{"compound": "ordered HfS0.5Se1.25Te0.25", "space_group": "P3m1", "system": "neutral Se on the S site (site 2 of 2), calculated in a cell of 48 atoms", "method": "HSE06+D3(BJ)", "electronic density of states near the Fermi level (within about 0.4 eV) [states/eV per atom]": 0.102}
{"compound": "BaLaNO", "space_group": "Pmc2_1", "system": "neutral N vacancy, calculated in a cell of 32 atoms", "method": "r²SCAN0", "remark": "doubtful", "theoretical maximum bandgap in the neighbourhood of the Fermi energy [eV]": 1.082}
{"compound": "ordered In0.25Al0.75As0.5Sb0.5", "space_group": "Cm", "system": "substitutional Hg on the In site, 1 of 4 replaced", "method": "PET-OMat-S (machine-learned potential)", "substitution energy E_sub [eV]": 0.86}
{"compound": "(11-20) RbBrF2 surface", "space_group": "R-3m", "system": "9.1 Å slab", "method": "r2SCAN meta-GGA", "surface energy [J m-2]": 0.16}
{"compound": "Nb12Al5SiC6", "space_group": "P-62m", "method": "DFT (PBEsol)", "electronic density of states near the Fermi level (within about 0.4 eV) [states/eV per atom]": 0.365, "formation energy referenced to the P63/mmc phases of Nb2AlC and Nb2SiC [meV atom⁻¹]": 5.632}
{"compound": "ordered Cu7In0.5Ga0.5", "space_group": "P4/mmm", "system": "neutral Ga on the Cu site (site 2 of 5), supercell size: 32 atoms, reference: pure elements", "method": "r2SCAN meta-GGA", "E_f [eV]": -0.36}
{"compound": "(100) Ca2ScCu9 surface", "space_group": "C2/m", "system": "8.2 Å slab", "method": "r2SCAN meta-GGA", "surface energy [J m-2]": 1.09}
{"compound": "Ti2ZnAl3", "space_group": "P6_3/mmc", "system": "neutral Al on the Zn site, calculated in a cell of 36 atoms", "method": "r2SCAN meta-GGA", "remark": "doubtful: the result may have an error that comes from the set-up or the analysis", "mean outward relaxation of the nearest neighbours around the defect [Å]": 0.051}
{"compound": "(110) NaCuC2 surface", "space_group": "P4/mmm", "system": "10.5 Å slab", "method": "HLE17", "CBM depth below vacuum [eV]": 3.80}
{"compound": "YZr2Zn9", "space_group": "C2/m", "method": "r²SCAN+SOC", "electronic density of states near the Fermi level (within about 0.4 eV) [states/eV per atom]": 0.627}
{"compound": "AuAgS4", "space_group": "P2/c", "system": "substitutional P on the S site (site 1 of 2), 1 of 16 replaced", "method": "r2SCAN meta-GGA", "length of lattice vector a [Å]": 8.038, "cell parameter along the b axis [Å]": 4.203, "c-axis length [Å]": 8.679, "⟨dNN⟩ at the dopant site [Å]": 2.060, "ΔV_atom/V_atom [%]": -0.323}
{"compound": "(110) CrCu8 surface", "space_group": "I4/mmm", "system": "10.8 Å slab", "method": "DFT (PBEsol)", "remark": "doubtful: the result may have an error that comes from the set-up or the analysis", "maximum atom-resolved spin moment [μ_B]": 3.029}
{"compound": "Sr2Pt4Ga3Bi", "space_group": "C222", "system": "neutral Bi-on-Ga antisite (5-fold site), 30-atom cell", "method": "r2SCAN meta-GGA", "mean outward relaxation of the nearest neighbours around the defect [Å]": 0.251, "maximum host-atom displacement [Å]": 0.323}
{"compound": "CdP2", "space_group": "Pna21", "system": "Mn substituting for P (site 2 of 2), 1 in 16", "method": "DFT (PBEsol)", "substitution energy E_sub [eV]": 2.63}
{"compound": "ordered Hf0.5Ti0.5O2", "space_group": "P4/nbm", "method": "r2SCAN meta-GGA", "length of lattice vector a [Å]": 5.045, "c-axis length [Å]": 4.866, "ρ [g/cm³]": 7.785, "mean nearest-neighbour (NN) spacing [Å]": 1.920, "average distance from Hf to its 8 nearest neighbors [Å]": 2.178, "measured": "Hf0.5Ti0.5O2 (Pbcn): density 7.21 g/cm³"}
{"compound": "MgTi3N", "space_group": "R-3m", "system": "substitutional Zr on the Ti site, 1 of 21 replaced", "method": "DFT (PBEsol)", "substitution energy E_sub [eV]": 0.17}
{"compound": "Ba3HfSn2O9", "space_group": "P-3m1", "system": "In substituting for Sn, 1 in 6", "method": "DFT-LDA", "remark": "doubtful", "net spin magnetisation per cell [μ_B]": 0.002, "maximum atom-resolved spin moment [μ_B]": 0.000}
{"compound": "AuIn3", "system": "(100)-cut slab, t ≈ 10 Å, outermost In atoms replaced with Cu", "method": "HSE06 hybrid DFT", "remark": "doubtful: the cells may differ in a second way, such as a distortion that only some of them made, so their differences needn't come from the stated change", "E_vac − EF [eV]": 4.25}
{"compound": "Ti4VBi2", "space_group": "I4/mcm", "method": "r2SCAN meta-GGA", "bulk modulus B0 [GPa]": 71}
{"compound": "CaPdAl2Si", "space_group": "Fmm2", "method": "LAK", "volume per atom [Å^3/atom]": 18.7}
{"compound": "(11-20) RhPt3 surface", "space_group": "R-3m", "system": "6.9 Å slab", "method": "vdW-DF-cx", "electronic density of states near the Fermi level (within about 0.2 eV) [states/eV per atom]": 1.870}
{"compound": "Mg2Ga", "space_group": "P-62m", "system": "(10-10) surface, 4.7 Å film", "method": "r2SCAN meta-GGA", "E_vac − EF [eV]": 4.08}
{"compound": "ordered Mg0.5Zn0.5S0.875Se0.125", "space_group": "Pm", "system": "neutral S vacancy (site 6 of 7), supercell size: 32 atoms, reference: pure elements", "method": "PET-MAD-S 1.6 (machine-learned potential)", "E_f [eV]": 4.53}
{"compound": "TiAu2", "space_group": "I4/mmm", "system": "substitutional Al on the Au site, 1 of 18 replaced", "method": "DFT (PBEsol)", "electronic density of states near the Fermi level (within about 0.4 eV) [states/eV per atom]": 0.808, "degree of spin polarisation around EF [%]": 23.05, "net spin magnetisation per cell [μ_B]": 3.97, "maximum atom-resolved spin moment [μ_B]": 0.486}
{"compound": "ZrTa4C5", "space_group": "I4/mmm", "system": "substitutional W on the Ta site (site 2 of 2), 1 of 20 replaced", "method": "r2SCAN meta-GGA", "substitution energy E_sub [eV]": 1.91}
{"compound": "K2LiScCl6", "space_group": "I4/m", "system": "substitutional Ba on the K site, 1 of 10 replaced", "method": "SCAN+rVV10", "net spin magnetisation per cell [μ_B]": 0.999, "maximum atom-resolved spin moment [μ_B]": 0.192}
{"compound": "ZrTi2N", "space_group": "Cmmm", "system": "substitutional Hf on the Ti site, 1 of 18 replaced", "method": "GAM", "remark": "doubtful: it includes the strain energy of another functional's geometry", "substitution energy E_sub [eV]": 0.22}
{"compound": "(11-20) Ti4AlGeN2 surface", "space_group": "P-6m2", "system": "6.0 Å slab", "method": "HSE06 hybrid DFT", "remark": "doubtful: it includes the strain energy of another functional's geometry", "surface energy [J m-2]": 2.15}
{"compound": "Cd3O2S", "space_group": "Cc", "method": "r2SCAN meta-GGA", "volume per atom [Å^3/atom]": 18.8}
{"compound": "Sr2CaIn4O9", "space_group": "R32", "method": "N12", "formation energy from the elements [eV atom⁻¹]": -1.95}
{"compound": "As4Se3SBr4", "space_group": "Cm", "method": "HSE06+D3", "formation energy referenced to the P21/m phases of AsSBr and AsSeBr [meV atom⁻¹]": -1.200}
{"compound": "Hf3Pb", "space_group": "P6_3/mmc", "method": "HSE06 hybrid DFT", "remark": "doubtful: it includes the strain energy of another functional's geometry", "formation energy from the elements [eV atom⁻¹]": -0.04}